At the r²SCAN level, the (11-20) surface of GaCdSbTe (space group #160) shows a γ_surf of 0.36 J/m^2.

At the r²SCAN level, the (1 1 3) surface of W2Ti (space group #69) shows a γ_surf of 2.90 J/m^2.

According to r2SCAN+rVV10, the (011) surface of SrAl2S4 (space group Cccm) has a γ_surf of 0.38 J/m^2.

According to r²SCAN, the (1 0 0) surface of VBiSrO5 (space group #2) has a γ_surf of 0.53 J/m^2.